{"compound": "alpha-quartz SiO2", "system": "nearest-neighbor Zr_Si–F_O pair, charge +1, C1 symmetry, local vibrational mode: the only one, mainly a stretch of Si-F, in a phonon gap", "method": "PBEsol at r²SCAN's lattice", "remark": "its lab check passed, but had no case like this", "ω_harm [cm-1]": 916}
{"compound": "monoclinic HfO2", "system": "nearest-neighbor Y_Hf–Si_Hf pair, charge -1, C1 symmetry, local vibrational mode: the 3rd highest of 3, mainly a stretch of O-Si", "method": "PBEsol at r²SCAN's lattice", "remark": "its lab check passed, but had no case like this; the structure may be metastable in r2SCAN; may lie within the host's longitudinal optical band", "ω_harm [cm-1]": 822}
{"compound": "otherwise H-covered Si(001)-2×1", "system": "band of the symmetric As-H stretch of AsH2 bonded to Ge (one mode per cell) at the reacting site after the step AsH3(g) → AsH2* + H* (at the two atoms of one dimer (bare Ge and bare Ge)), 2.4 nm² cell", "method": "PBEsol", "remark": "the product may have lower forms", "harmonic vibrational wavenumber ν̃ [cm-1]": 2080}
{"compound": "β-Si3N4", "system": "nearest-neighbor Mg_Si–Mg_Si pair, charge -2, C1 symmetry, local vibrational mode: the highest of 2 found about its light atoms, mostly of atoms other than the defect's Mg", "method": "RPBE at r²SCAN's lattice", "remark": "the defect has a further local mode, which wasn't calculated; further local modes may be missing", "ω_harm [cm-1]": 1242}
{"compound": "4H-SiC", "space_group": "P63mc", "system": "Mg on Si's site next to interstitial C, 4H polytype, charge -2, Cs symmetry, local vibrational mode: the 3rd highest of 3, in a phonon gap", "method": "HSE06 at r²SCAN's lattice", "remark": "its lab check passed, but had no case like this", "ω_harm [cm-1]": 666}
{"compound": "hydroxylated α-Al2O3(0001) (15.3 bridging OH/nm²)", "system": "band of the O-H stretch of OH bonded to Hf (one mode per cell) at the reacting site after the step O-HfCl3* + H2O → O-HfCl2(OH)* + HCl (earlier: HfCl4 binds at O-H and loses Cl as HCl), A_cell = 1.4 nm²", "method": "r²SCAN+rVV10", "remark": "such values missed their lab check in r2SCAN+rVV10; the product may have lower forms", "harmonic vibrational wavenumber ν̃ [cm-1]": 3847, "anharmonic wavenumber estimated from a Morse potential [cm-1]": 3661, "harmonic frequency with H replaced by D [cm-1]": 2801}